{"formula": "Tl2Ti2O5", "sg": "No. 15", "xc": "r2SCAN+U", "net moment [μB/atom]": 0.00}
{"formula": "Eu2ZnN2", "sg": "I4/mmm", "xc": "r2SCAN", "net moment [μB/atom]": 2.79}
{"formula": "rhombohedral WS2", "xc": "rev-vdW-DF2", "net moment [μB/atom]": 0.00}
{"formula": "CaPd5", "sg": "No. 191", "xc": "PBE", "net moment [μB/atom]": 0.00}